1. Ba₃Cu₃Sc₄O₁₂ [I4/mcm, tetragonal]: r2SCAN+U energy of formation -2.87 eV per atom
2. NiPt₆Al₂ [Fmmm, orthorhombic]: DFT-r2SCAN computed band gap 0.00 eV
3. Bi₈W₄Te₂O₂₉ [P1, triclinic]: r2SCAN+U computed band gap 2.38 eV
4. Ir4GaAl3 [P4/mmm]: DFT-r2SCAN bulk modulus 252 GPa
5. Hf₃SnO₈ [Cmmm, orthorhombic]: DFT-r2SCAN computed band gap 3.52 eV
6. Ca₃P₂ [C2/m, monoclinic]: QSGW with the vertex band gap by QSGW with the vertex 2.95 eV, least direct gap by QSGW with the vertex 2.95 eV
7. Bi₃SbS₆ [P2₁/m, monoclinic]: r2SCAN+rVV10 computed band gap 1.01 eV
8. KInO₂ [Pbca, orthorhombic]: DFT-HSE06 computed least direct gap 3.26 eV, computed band gap with spin-orbit coupling 3.26 eV
9. Mg4Sc5In3S16 [R-3m]: DFT-HSE06 computed least direct gap 2.95 eV, computed band gap with spin-orbit coupling 2.83 eV
10. InPaO3 [R3m]: r2SCAN+rVV10 bulk modulus 97 GPa
11. InGa₂N₃ [Cmc2₁, orthorhombic], (010)-oriented surface: DFT-r2SCAN surface energy 1.68 J/m²
12. Ba₆Sr₂₀MgO₂₆ [I4mm, tetragonal]: DD-r2SCANH with spin-orbit coupling computed band gap 2.37 eV
13. Ga₂P₂HCl [P2₁/m, monoclinic]: r2SCAN+rVV10 bulk modulus 31 GPa
14. Rb₇AgCrMo₇Sb₈O₄₈ [Cm, monoclinic]: DFT-HSE06 computed band gap with spin-orbit coupling 2.33 eV
15. LaAlN₂ [I4̄2d, tetragonal]: HSE06+D3 net moment 0.00 μB per atom
16. Bi₂ZnO₄ [P4₂/mbc, tetragonal]: r2SCAN+rVV10 net moment 0.00 μB per atom